Crystal, Space group, System, Functional, Remark, Volume [Å³ per atom]
AgNbSi₂, P4/nmm, -, PET-OMAD-S (machine-learned potential), -, 15.3
Sn₂ZrHfS₈, Pm, (001) in-plane biaxial strain of +1%, PBE+D3(BJ), -, 22.6
Fe₂SbBr, R3̄m, -, GGA-PBEsol, -, 20.3
Fe₄SeTe₃, P6̄m2, -, PET-OMat-S (machine-learned potential), -, 18.3
TaRu2Al, P4/mmm, -, vdW-DF-C09, -, 14.5
CrBr2, C2/m, -, DFT-LDA, not the ground state, 23.6
NaLi2F3, P2/m, +0.5% biaxial strain in the (010) plane, PET-MAD-S 1.6 (machine-learned potential), -, 9.7
Ge4WPbO8, P2/m, -, PET-MAD-S 1.6 (machine-learned potential), -, 16.0